Simulation summary

gaseous RhCp(PMe3), name: (cyclopentadienyl)(trimethylphosphine)rhodium by ωB97X-D3(BJ) (remark: a ground state's spin is unsure) => shortest center-to-ligand Rh-C distance 2.264 angstrom, longest Rh–C distance from the central atom to a ligand 2.322 angstrom, d(Rh–P) 2.259 angstrom, cyclopentadienyl–rhodium–phosphorus angle 137 deg
gaseous RhCp(PH3)⁻, doublet, anion of: (cyclopentadienyl)(phosphine)rhodium by ωB97X-D3(BJ) => shortest center-to-ligand Rh-C distance 2.335 angstrom, longest Rh–C distance from the central atom to a ligand 2.395 angstrom, d(Rh–P) 2.132 angstrom, cyclopentadienyl–rhodium–phosphorus angle 152 deg
gaseous Rh(EtCp)(CO)⁺, doublet, cation of: carbonyl(ethylcyclopentadienyl)rhodium by ωB97X-D3(BJ) => shortest center-to-ligand Rh-C distance 1.962 angstrom, longest Rh–C distance from the central atom to a ligand 2.248 angstrom, C-Rh-EtCp angle 129 degrees
gaseous Rh(C5Me5)⁺, doublet, cation of: (pentamethylcyclopentadienyl)rhodium by ωB97X-D3(BJ) => shortest center-to-ligand Rh-C distance 2.102 angstrom, longest Rh–C distance from the central atom to a ligand 2.210 angstrom